bare (110) face of In<sub>0.5</sub>Ga<sub>0.5</sub>As, Si atom (in Cl5Si2; bonded to 2 Cl and Si, and to As of the surface) of reacted Si2Cl6 (split into Cl5Si2 (on As) and Cl (on Ga)), surface coverage 0.69 nm⁻²
functional: r2SCAN ΔSCF on r2SCAN+rVV10 geometries
remark: not checked against measurements; the alloy is an ordered stand-in; other products may be lower
BE(Si 2p3/2) − BE(Si 2p3/2, Si bonded to 3 Cl and Si in Si<sub>2</sub>Cl<sub>6</sub> gas): -2.30 eV
initial-state Si 2p3/2 binding energy shift with respect to Si bound to 3 Cl and another Si in gaseous Si<sub>2</sub>Cl<sub>6</sub>: -0.34 eV
final-state contribution to the Si 2p3/2 core-level shift relative to Si bonded to 3 Cl and Si in gas-phase Si<sub>2</sub>Cl<sub>6</sub>: -1.96 eV

hydroxylated bixbyite In2O3(111), with 3.4 bridging OH per nm², Si atom (in C4H13N2Si; bonded to H and 2 N, and to O of the surface) of the adsorbed product of the step O-H* + SiH(NMe2)3 → O-SiH(NMe2)2* + HNMe2, coverage 0.56 per nm²
functional: r2SCAN ΔSCF on r2SCAN+rVV10 geometries
remark: not checked against measurements; the product may have lower forms
Si 2p3/2 CLS vs. Si bonded to H and 3 N in gas-phase SiH(NMe2)3: -0.46 eV
initial-state part of the Si 2p3/2 shift (relative to Si bonded to H and 3 N in gaseous SiH(NMe2)3): 0.53 eV
final-state (screening) part of the Si 2p3/2 shift (relative to Si bonded to H and 3 N in gaseous SiH(NMe2)3): -0.99 eV

partially F-terminated AlN(0001) (three F to every four top Al atoms), Si atom (in C3H9Si; bonded to 3 C, and to F of the surface) of reacted SiMe3Cl (split into C3H9Si (on F) and Cl (on Al)), surface coverage 1.00 nm⁻²
functional: HSE06 ΔSCF on r2SCAN+rVV10 geometries
remark: not checked against measurements; the slab has an unscreened polarization field; other products may be lower
Si 2p3/2 binding energy shift relative to Si bonded to 3 C and one Cl in gas-phase SiMe3Cl: 0.26 eV

clean (-111) face of ZrO<sub>2</sub> in the monoclinic phase, Si atom (bonded to 4 F, and to O of the surface) of intact adsorbed SiF4, surface coverage 0.75 nm⁻²
functional: HSE06 ΔSCF on r2SCAN+rVV10 geometries
remark: not checked against measurements; at best metastable, as a reacted form is lower
silicon 2p3/2 core-electron binding energy shift (ΔCEBE) from Si bonded to 4 F in gaseous SiF<sub>4</sub>: -3.20 eV

fluorinated (-111) surface of monoclinic HfO<sub>2</sub> with 18.3 F atoms per nm², Si atom (bonded to 3 H and Si; 2.2 Å above the adsorbate-free surface's top heavy atom) of intact adsorbed Si2H6, surface coverage 0.76 nm⁻²
functional: PBEsol ΔSCF on r2SCAN+rVV10 geometries
remark: not checked against measurements; the surface is metastable, as it has a lower form
BE(Si 2p3/2) − BE(Si 2p3/2, Si bonded to 3 H and Si in Si<sub>2</sub>H<sub>6</sub> gas): -0.29 eV

(101) surface of α-cristobalite SiO<sub>2</sub> with a single-silanol density of 4.9 nm⁻², Si atom (in C4H11O2Si; bonded to H and 2 O, and to O of the surface) of the adsorbed product of the step O-Si(OEt)3* → O-SiH(OEt)2* + MeCH=O (earlier: Si(OEt)4 binds at O-H and loses OEt as EtOH), surface coverage 0.61 nm⁻²
functional: HSE06 ΔSCF on r2SCAN+rVV10 geometries
remark: not checked against measurements; the product may have lower forms
core-level Si 2p3/2 binding-energy shift (relative to Si bonded to 4 O in gaseous Si(OEt)4): 0.73 eV

hydroxylated anatase TiO2(001), with 4.7 terminal OH per nm², Si atom (bonded to 2 H and 2 Cl, and to O of the surface) of intact adsorbed SiH2Cl2, coverage 0.78 per nm²
functional: r2SCAN ΔSCF on r2SCAN+rVV10 geometries
remark: not checked against measurements; the real surface's full reconstruction is left out; partly dissociated, with a bond stretched by over 18%
Si 2p3/2 BE shift relative to gas-phase SiH<sub>2</sub>Cl<sub>2</sub> (Si bonded to 2 H and 2 Cl): -1.20 eV
silicon 2p3/2 binding-energy shift due to initial-state effects, relative to Si bonded to 2 H and 2 Cl in an isolated SiH<sub>2</sub>Cl<sub>2</sub> molecule: 0.38 eV
final-state contribution to the Si 2p3/2 core-level shift relative to Si bonded to 2 H and 2 Cl in gas-phase SiH<sub>2</sub>Cl<sub>2</sub>: -1.58 eV

pristine Ir(111), Si atom (in C8H20N2Si; bonded to 2 N, and to 2 Ir of the surface) of reacted SiH2(NHtBu)2 (split into C8H20N2Si (on Ir) and 2 × H (on Ir)), surface coverage 0.63 nm⁻²
functional: PBEsol ΔSCF on r2SCAN+rVV10 geometries
remark: not checked against measurements; other products may be lower
core-level Si 2p3/2 binding-energy shift (relative to Si bonded to 2 H and 2 N in gaseous SiH2(NHtBu)2, after adding the adsorbate-free surface's work function): -0.58 eV

bare TiN(100), Si atom (in C4H13N2Si; bonded to H and 2 N, and to Ti of the surface) of the adsorbed product of the step SiH(NMe2)3 → SiH(NMe2)2* + NMe2*, coverage 0.86 per nm²
functional: RPBE ΔSCF on r2SCAN+rVV10 geometries
remark: not checked against measurements; the program warned about the relaxation's electronic state; the product may have lower forms; the hole is probably overscreened in this small cell
core-level Si 2p3/2 binding-energy shift (relative to Si bonded to H and 3 N in gaseous SiH(NMe2)3, after adding the adsorbate-free surface's work function): -3.20 eV

Si(100)-(2×1) slab with one OH at the same end of every dimer in a row and one H at the opposite end, Si atom (in Cl4Si2; bonded to Cl and Si, and to 2 O of the surface) of the adsorbed product of the step O-H* + O-Si(SiCl3)Cl2* → (O)2Si(SiCl3)Cl* + HCl (earlier: Si2Cl6 binds at O-H and loses Cl as HCl; SiCl3 = trichlorosilyl), surface coverage 0.85 nm⁻²
functional: HSE06 ΔSCF on r2SCAN+rVV10 geometries
remark: not checked against measurements; the surface is metastable, as it has a lower form; the product may have lower forms
BE(Si 2p3/2) − BE(Si 2p3/2, Si bonded to 3 Cl and Si in Si<sub>2</sub>Cl<sub>6</sub> gas): -2.38 eV

bare TiSi<sub>2</sub> (001) substrate (C54 phase), Si atom (bonded to 2 F, and to 2 Si of the surface) of intact adsorbed SiF2, surface coverage 0.64 nm⁻²
functional: r2SCAN ΔSCF on r2SCAN+rVV10 geometries
remark: not checked against measurements; the thin slab distorts; the surface is metastable, as it has a lower form; a bond of the surface opens
XPS chemical shift of Si 2p3/2 vs. Si bonded to 2 F in SiF<sub>2</sub>(g) (adsorbate-free surface work function added): -5.70 eV
Si 2p3/2 binding-energy shift excluding final-state relaxation, with the pre-adsorption surface work function added (reference: Si bonded to 2 F in gas-phase SiF<sub>2</sub>): -1.04 eV
final-state (FS) term of the Si 2p3/2 CLS (ref. Si bound to 2 F in SiF<sub>2</sub> gas, adsorbate-free surface WF added): -4.66 eV

bare zinc-blende ZnS(110), Si atom (bonded to 3 C and Cl) of intact adsorbed SiMe3Cl, coverage 0.82 per nm²
functional: PBEsol ΔSCF on r2SCAN+rVV10 geometries
remark: not checked against measurements
Si 2p3/2 binding energy shift relative to Si bonded to 3 C and one Cl in gas-phase SiMe3Cl: -0.07 eV

bare Mo(110), Si atom (bonded to 2 H and 2 N, and to 4 Mo of the surface) of intact adsorbed SiH2(NHtBu)2, coverage 0.65 per nm²
functional: RPBE ΔSCF on r2SCAN+rVV10 geometries
remark: not checked against measurements; at best metastable, as a reacted form is lower
core-level Si 2p3/2 binding-energy shift (relative to Si bonded to 2 H and 2 N in gaseous SiH2(NHtBu)2, after adding the adsorbate-free surface's work function): -0.92 eV

Ge(100)-(2×1) slab with one OH at the same end of every dimer in a row and one H at the opposite end, Si atom (in C4H12NSi; bonded to 2 H and N, and to O of the surface) of the adsorbed product of the step O-H* + SiH2(NEt2)2 → O-SiH2(NEt2)* + HNEt2, surface coverage 0.78 nm⁻²
functional: HSE06 ΔSCF on r2SCAN+rVV10 geometries
remark: not checked against measurements; the product may have lower forms
Si 2p3/2 XPS binding-energy shift referenced to Si bonded to 2 H and 2 N in gaseous H2Si[N(C2H5)2]2: -0.25 eV

β-Si<sub>3</sub>N<sub>4</sub> (0001) facet functionalized with NH<sub>2</sub> at 6.0/nm² and NH at 6.0/nm², Si atom (in a molecule with no bond to the surface; bonded to 2 H and 2 N) of intact adsorbed SiH2(NEt2)2, surface coverage 0.67 nm⁻²
functional: PBEsol ΔSCF on r2SCAN+rVV10 geometries
remark: not checked against measurements
Si 2p3/2 XPS binding-energy shift referenced to Si bonded to 2 H and 2 N in gaseous H2Si[N(C2H5)2]2: -0.72 eV

clean (010) face of orthorhombic NiSi (Pnma, shortest axis b), Si atom (bonded to 3 H and N, and to 2 Ni of the surface) of intact adsorbed SiH3(NEt2), surface coverage 0.89 nm⁻²
functional: PBEsol ΔSCF on r2SCAN+rVV10 geometries
remark: not checked against measurements; the thin slab distorts; the surface is metastable, as it has a lower form
core-level Si 2p3/2 binding-energy shift (relative to Si bonded to 3 H and N in gaseous SiH3(NEt2), after adding the adsorbate-free surface's work function): -0.79 eV